DFT (r2SCAN) gives tetragonal Na2Sc2As2O (space group I4/mmm) a DOS within ~0.2 eV of EF of 0.066 states/eV per atom.
DFT (LDA) predicts that orthorhombic carbon disulfide (CS2) (space group Cmce) (P = 1 GPa) has a CBM effective mass of 0.52 m_0.